InAs (F-43m) with Sn on 3.12% of the As sites (5.6×10²⁰ cm⁻³), periodic array of neutral dopants, at the undoped r2SCAN+rVV10 lattice, no spin-orbit coupling | LAK on r2SCAN geometries (remark: not checked against measurements) | shift of the lowest VBM sublevel (doped − undoped) -0.412 eV | spectral weight of the lowest VBM-derived level 23 % | energy shift upon doping of the second-lowest component of the split valence band maximum 0.224 eV | spectral weight in the next-to-lowest level arising from valence band edge splitting 76 %
SiGe:V (F-43m, [V] = 1.5×10²¹ cm⁻³, 6.25% of the Si sublattice), ordered alloy, neutral dopants in a periodic supercell, undoped r2SCAN lattice parameters, without SOC | HSE06 on r2SCAN geometries (remark: not checked against measurements; its carriers are neither clearly free nor bound; the valence band edge is ill-defined) | dopant-induced shift ΔE of the lowest-lying sublevel of the majority-spin valence-band edge -0.304 eV | spectral weight of the lowest level of the split valence band edge (majority spin) 80 % | ΔE on doping, 2nd-lowest split VBM level (majority spin) 2.126 eV | spectral weight of the next-to-lowest majority-spin level formed by the splitting of the top of the valence band 12 %
Ge (Fd-3m) with Zn on 3.12% of the Ge sites (1.4×10²¹ cm⁻³), periodic array of neutral dopants, at the undoped r2SCAN lattice, no spin-orbit coupling, conduction band edge taken at L | LAK on r2SCAN geometries (remark: not checked against measurements) | shift of the lowest VBM sublevel (doped − undoped) -0.909 eV | spectral weight of the lowest VBM-derived level 10 % | energy shift upon doping of the second-lowest component of the split valence band maximum 0.353 eV | spectral weight in the next-to-lowest level arising from valence band edge splitting 88 %
In-doped Si3Ge (P-4m2, 3.12% of Ge sites substituted, 3.8×10²⁰ cm⁻³), ordered alloy, neutral dopants in a periodic supercell, undoped r2SCAN lattice parameters, without SOC | LAK on r2SCAN geometries (remark: not checked against measurements) | shift of the lowest VBM sublevel (doped − undoped) -0.378 eV | spectral weight of the lowest VBM-derived level 18 % | energy shift upon doping of the second-lowest component of the split valence band maximum 0.141 eV | spectral weight in the next-to-lowest level arising from valence band edge splitting 81 %